Calculated properties

* CuLi₄Si [P4/mmm]: r2SCAN E_form 0.19 eV atom⁻¹